BaCrO4 (space group I41/a, #88) by r2SCAN meta-GGA -> magnetic moment 0.00 Bohr magnetons per atom
YPu2 (space group P6/mmm, #191) by r2SCAN meta-GGA -> DOS at the Fermi level 1.28 per eV per atom